{"compound": "Pt₃Ni₅", "space_group": "P4/mmm", "system": "(110) slab, 7.5 Å thick film", "method": "HSE06", "density of states N(E) averaged over approximately EF ± 0.2 eV [states/eV per atom]": 0.318, "spin polarisation near the Fermi level [%]": -4.75, "highest spin magnetic moment among all atomic sites [Bohr magnetons]": 1.365}
{"compound": "La₃YO₆", "space_group": "P6̄m2", "system": "neutral yttrium-on-lanthanum antisite defect (site 2 of 3), periodic cell with 30 atoms", "method": "r2SCAN", "average nearest-neighbor outward relaxation at the defect site [Å]": -0.112, "displacement d_max of the most displaced host atom [Å]": 0.113}
{"compound": "Ag₂Sn", "space_group": "I4/mmm", "system": "(100) slab, 5.5 Å thick film", "method": "r2SCAN", "average nearest-neighbor distance ⟨dNN⟩ [Å]": 2.836, "slab thickness d between the centres of the outermost atoms [Å]": 3.572, "closest atom–atom distance [Å]": 2.795}
{"compound": "MgZnSi₂O₆", "space_group": "C2/c", "method": "HSE06", "closest atom–atom distance [Å]": 1.612}
{"compound": "Sb₂OSSe", "space_group": "C2/m", "system": "2D form, 1 ML", "method": "MACE-MPA-0+D3(BJ) (machine-learned potential)", "energy of cleavage [J m-2]": 0.51}
{"compound": "NiC₂N₂SeS", "space_group": "Cm", "method": "r2SCAN+rVV10", "Hill shear modulus [GPa]": 13.97, "Young's modulus E in the Hill approximation [GPa]": 36.01, "highest spin magnetic moment among all atomic sites [Bohr magnetons]": 1.435, "excess enthalpy over a mechanical mixture of C2/m NiC₂N₂S₂ and C2/m NiC₂N₂Se₂ [meV atom⁻¹]": 2.767, "ν_VRH": 0.289}
{"compound": "YAu₈Al₄", "space_group": "C2/m", "system": "neutral carbon interstitial, 26 atoms per supercell, pure elements as reference", "method": "PET-MAD-S 1.6 (machine-learned potential)", "formation energy E_f [eV]": 3.14}
{"compound": "InGa₅N₄As₂", "space_group": "Cm", "system": "neutral nitrogen vacancy (site 2 of 4), 36 atoms per supercell, pure elements as reference", "method": "HSE06", "remark": "doubtful: it includes the strain energy of another functional's geometry", "formation energy E_f [eV]": 2.25}
{"compound": "YMn₂Si", "space_group": "R3m", "system": "(112̄0) slab, 5.8 Å thick film", "method": "PBEsol", "remark": "doubtful", "total magnetic moment per atom [μ_B/atom]": 0.52}
{"compound": "Ge₃Se₂Te", "space_group": "P2₁/m", "system": "(010) slab, 4.0 Å thick film", "method": "r2SCAN", "calculated minimum direct band gap [eV]": 1.677}
{"compound": "TaRh₂", "space_group": "C2/m", "method": "PBEsol+DMFT", "calculated band gap [eV]": 0.00}
{"compound": "AuAgIn", "space_group": "P3m1", "system": "neutral gold vacancy (site 4 of 4), periodic cell with 48 atoms", "method": "LDA", "remark": "doubtful", "density of states N(E) averaged over approximately EF ± 0.4 eV [states/eV per atom]": 0.289}
{"compound": "BaSrPt₂Ga₂", "space_group": "P3̄m1", "system": "(112̄0) slab, 6.5 Å thick film", "method": "optB88-vdW", "density of states N(E) averaged over approximately EF ± 0.2 eV [states/eV per atom]": 0.586}
{"compound": "Sc₂Pt₂Ga₃Al", "space_group": "Cm", "system": "neutral scandium vacancy (next to 3 Al, 7 Ga and 3 Pt), periodic cell with 32 atoms", "method": "PBEsol", "density of states N(E) averaged over approximately EF ± 0.4 eV [states/eV per atom]": 0.472}
{"compound": "RaAgPoF", "space_group": "P4/nmm", "system": "(100) slab, 4.7 Å thick film", "method": "PET-MAD-S 1.6 (machine-learned potential)", "surface formation energy [J m-2]": 0.45}
{"compound": "Rb₂CdSbH", "space_group": "P2₁/m", "method": "PET-OMat-S (machine-learned potential)", "lowest optical-branch frequency at the BZ center (negative for an imaginary mode) [1/cm]": 27.95}